At the PBEsol level, a Cu atom occupying a Mg lattice site in Mg<sub>2</sub>In<sub>9</sub>Sn (space group #123) (substituted fraction x = 1/4) shows an average distance from the dopant site to its 12 nearest neighbors of 3.254 angstrom and a change in cell volume per atom of -0.837 %.
At the r²SCAN level, a Sc atom occupying a Pt lattice site (site 3 of 3) in tetragonal Pt<sub>3</sub>Al (space group #127) (substituted fraction x = 1/24) (remark: doubtful: a label or description may not fit the structure that was computed) shows an average distance from the dopant site to its 12 nearest neighbors of 2.821 angstrom.
At the HSE06 level, a Lu atom occupying a Ba lattice site in hexagonal perovskite barium nickelate (substituted fraction x = 1/6) (remark: doubtful: the result may have an error that comes from the set-up or the analysis) shows an average distance from the dopant site to its 12 nearest neighbors of 2.763 angstrom.
At the PBEsol level, an Yb atom occupying a Ba lattice site in cubic perovskite BaNbO<sub>3</sub> (substituted fraction x = 1/8) (remark: doubtful: the cells may differ in a second way, such as a distortion that only some of them made, so their differences needn't come from the stated change) shows an average distance from the dopant site to its 12 nearest neighbors of 2.859 angstrom.
According to r²SCAN, a Pb atom occupying a Pd lattice site in Pd<sub>3</sub>In (space group #221) (substituted fraction x = 1/24) has an average distance from the dopant site to its 12 nearest neighbors of 2.897 angstrom and a change in cell volume per atom of 1.887 %.
At the r²SCAN level, a Hf atom occupying a Ba lattice site (site 2 of 3) in Ba<sub>3</sub>LaTi<sub>4</sub>O<sub>12</sub> (space group #123) (substituted fraction x = 1/6) (remark: doubtful: the result may have an error that comes from the set-up or the analysis) shows an average distance from the dopant site to its 12 nearest neighbors of 2.645 angstrom.
At the r²SCAN level, a Ti atom occupying a Nb lattice site (site 2 of 2) in NbRh (space group #51) (substituted fraction x = 1/12) shows an average distance from the dopant site to its 12 nearest neighbors of 2.808 angstrom and a change in cell volume per atom of -0.063 %.
According to r²SCAN, a Ge atom occupying an Al lattice site (site 6 of 10) in AgAl<sub>5</sub> (space group #156) (substituted fraction x = 1/40) (remark: doubtful: the cell, or its vacuum, may be too small for this result) has an average distance from the dopant site to its 12 nearest neighbors of 2.849 angstrom.
According to r²SCAN, a Re atom occupying an Ag lattice site in PtAg<sub>3</sub> (space group #221) (substituted fraction x = 1/24) has an average distance from the dopant site to its 12 nearest neighbors of 2.816 angstrom and a change in cell volume per atom of -0.252 %.
According to HSE06, Sc substituting for La in rhombohedral LaAlO3 (space group R-3c) (1 in 8) (remark: doubtful: the result may have an error that comes from the set-up or the analysis) has an average distance from the dopant site to its 12 nearest neighbors of 2.616 angstrom.
At the r²SCAN level, a Pb atom occupying a Fe lattice site in L12-ordered Fe<sub>3</sub>Pt (substituted fraction x = 1/24) shows an average distance from the dopant site to its 12 nearest neighbors of 2.809 angstrom and a change in cell volume per atom of 2.961 %.
According to PBEsol, a Ta atom occupying a Mn lattice site in L10 PtMn (substituted fraction x = 1/16) has an average distance from the dopant site to its 12 nearest neighbors of 2.733 angstrom and a change in cell volume per atom of 0.967 %.
According to r²SCAN, a Rh atom occupying a Cu lattice site in L12 AuCu<sub>3</sub> (space group #221) (16.7% Rh doping) has an average distance from the dopant site to its 12 nearest neighbors of 2.666 angstrom and a change in cell volume per atom of 2.514 %.
At the r²SCAN level, a Ca atom occupying a La lattice site (next to 8 La, 2 Ru and 2 Sn) in La<sub>4</sub>RuSn (space group #15) (substituted fraction x = 1/16) shows an average distance from the dopant site to its 12 nearest neighbors of 3.629 angstrom.
According to r²SCAN, Cd substituting for Tl in Tl2ReCl6 (space group Fm-3m) (1 in 8) (remark: not the ground state; doubtful: the cell's symmetry or starting geometry may have kept it from a lower structure) has an average distance from the dopant site to its 12 nearest neighbors of 3.436 angstrom and a change in cell volume per atom of -1.034 %.
According to PBEsol, a Ge atom occupying a Pb lattice site in AuCu3-type UPb<sub>3</sub> (substituted fraction x = 1/24) (remark: not the ground state) has an average distance from the dopant site to its 12 nearest neighbors of 3.266 angstrom and a change in cell volume per atom of -1.171 %.
According to r²SCAN, a Ba atom occupying a Fr lattice site in Fr<sub>2</sub>LiAlF<sub>6</sub> (space group #164) (substituted fraction x = 1/6) (remark: doubtful: the result may have an error that comes from the set-up or the analysis) has an average distance from the dopant site to its 12 nearest neighbors of 3.050 angstrom.
According to r²SCAN, a Hf atom occupying a Ca lattice site in davemaoite (calcium metasilicate) (space group #221) (substituted fraction x = 1/8) (remark: doubtful: the cell's symmetry or starting geometry may have kept it from a lower structure) has an average distance from the dopant site to its 12 nearest neighbors of 2.526 angstrom.
According to r²SCAN, a Pt atom occupying an Ag lattice site (next to 2 Ag, 4 Al and 6 Zn) in Ag<sub>3</sub>Zn<sub>4</sub>Al<sub>2</sub> (space group #12) (substituted fraction x = 1/12) has an average distance from the dopant site to its 12 nearest neighbors of 2.756 angstrom and a change in cell volume per atom of -1.192 %.
At the PBEsol level, a Si atom occupying an In lattice site (next to 4 Ga and 8 In) in In<sub>6</sub>GaBi (space group #123) (substituted fraction x = 1/24) shows an average distance from the dopant site to its 12 nearest neighbors of 3.202 angstrom and a change in cell volume per atom of -1.343 %.
At the PBEsol level, a Ti atom occupying a Sr lattice site in strontium metasilicate (space group #221) (substituted fraction x = 1/8) (remark: doubtful: the result may have an error that comes from the set-up or the analysis) shows an average distance from the dopant site to its 12 nearest neighbors of 2.554 angstrom.
According to r²SCAN, a Pd atom occupying an Au lattice site in Au<sub>3</sub>Cu<sub>2</sub>Zn<sub>3</sub> (space group #189) (substituted fraction x = 1/9) has an average distance from the dopant site to its 12 nearest neighbors of 2.704 angstrom and a change in cell volume per atom of -0.861 %.
At the PBEsol level, a Nb atom occupying a Ba lattice site in cubic perovskite barium tin oxide (substituted fraction x = 1/8) (remark: doubtful: the result may have an error that comes from the set-up or the analysis) shows an average distance from the dopant site to its 12 nearest neighbors of 2.717 angstrom.
According to r²SCAN, a Li atom occupying a Cu lattice site (site 3 of 8) in PdCu<sub>19</sub> (space group #123) (2.63% Li doping) has an average distance from the dopant site to its 12 nearest neighbors of 2.543 angstrom and a change in cell volume per atom of 0.144 %.
At the r²SCAN level, Hf substituting for Ba (site 1 of 3) in Ba5Ta4O15 (space group P-3m1) (1 in 5) (remark: doubtful: the result may have an error that comes from the set-up or the analysis) shows an average distance from the dopant site to its 12 nearest neighbors of 2.745 angstrom.
According to r²SCAN, a Ba atom occupying a Sr lattice site in cubic STO (substituted fraction x = 1/8) (remark: doubtful: a reported test of magnetic order or of stability may not show what is said of it) has an average distance from the dopant site to its 12 nearest neighbors of 2.806 angstrom.
At the r²SCAN level, Sr on the Cs site in Cs₂ThBr₅I (space group I4mm) (1/8 substitution) (remark: doubtful: the result may have an error that comes from the set-up or the analysis) shows an average distance from the dopant site to its 12 nearest neighbors of 3.815 angstrom.
At the r²SCAN level, a Ge atom occupying a Bi lattice site in CuAu-type LiBi (substituted fraction x = 1/16) shows an average distance from the dopant site to its 12 nearest neighbors of 3.104 angstrom and a change in cell volume per atom of -1.661 %.
According to PBEsol, a Sc atom occupying a Ti lattice site in gamma′-TiCo<sub>3</sub> (substituted fraction x = 1/8) has an average distance from the dopant site to its 12 nearest neighbors of 2.567 angstrom.
At the PBEsol level, a Re atom occupying an In lattice site in indium bismuthide (space group #129) (25% Re doping) shows an average distance from the dopant site to its 12 nearest neighbors of 3.360 angstrom and a change in cell volume per atom of -8.814 %.